DFT results

H$_2$* → 2 H* on acac-precovered Mo(110) (1.7 acac/nm²), 1.75 nm² cell, acac: acetylacetonate
functional: harmonic transition-state theory on r²SCAN+rVV10//rev-vdW-DF2
remark: the same calculation in rev-vdW-DF2 missed its lab check on clean surfaces' barriers; the search may have missed a lower arrangement of the layer
lg(k$_{fwd}$/s⁻¹) at 200 °C: 12.6
lg(k$_{fwd}$/s⁻¹) at 300 °C: 12.7
lg(k$_{fwd}$/s⁻¹) at 400 °C: 12.8
lg(k$_{rev}$/s⁻¹) at 300 °C, site-normalised, unit coverages: 1.8
log₁₀ of the reaction probability per gas-surface collision at 300 °C, without blocking by the layer: 0.0

the reaction Ir(CH2CHCH2)(CO)3* → Ir(CO)3* + CH2CHCH2* on Ir(211) precovered with 7.7 O per nm², 1.82 nm² cell
functional: harmonic transition-state theory on RPBE//rev-vdW-DF2
remark: an adsorbed state may be short-lived; it may split as it lands; the barrier may be too high, as the path starts above the reactants' lowest state; a lower path may have been missed; may be too fast, as any rise to the separated fragments isn't counted; the reactant is unbound in this method, so this means little
lg(k$_{fwd}$/s⁻¹) at 200 °C: -1.9
lg(k$_{fwd}$/s⁻¹) at 300 °C: 0.6
lg(k$_{fwd}$/s⁻¹) at 400 °C: 2.4

step in which adsorbed Cu(dmap)2 gives adsorbed Cu(CH$_3$N(CH$_3$)CH$_2$CH(CH$_2$)O)(dmap) and adsorbed H on Al-terminated θ-CuAl$_2$(001) precovered by 5.5 C$_2$H$_5$ per square nanometre, 1.83 nm² cell, dmap: 1-dimethylamino-2-propoxide
functional: harmonic transition-state theory on rev-vdW-DF2
remark: this method missed its lab check on clean surfaces' barriers; the surface itself rearranges; the layer rearranges into a higher form than its reference, and a lower one may exist; an adsorbed state may be short-lived; it may split as it lands; may be too fast, as any rise to the separated fragments isn't counted
lg(k$_{fwd}$/s⁻¹) at 200 °C: -0.7
lg(k$_{fwd}$/s⁻¹) at 300 °C: 1.8
lg(k$_{fwd}$/s⁻¹) at 400 °C: 3.6

dissociation of adsorbed HCOOH into COOH* and H* on Ru(0001) bearing 1.3 hexafluoroacetylacetonate per nm², 1.59 nm² cell, hfac: hexafluoroacetylacetonate
functional: harmonic transition-state theory on r²SCAN+rVV10//rev-vdW-DF2
remark: the same calculation in rev-vdW-DF2 missed its lab check on clean surfaces' barriers; an adsorbed state may be short-lived
lg(k$_{fwd}$/s⁻¹) at 200 °C: 11.2
lg(k$_{fwd}$/s⁻¹) at 300 °C: 11.5
lg(k$_{fwd}$/s⁻¹) at 400 °C: 11.6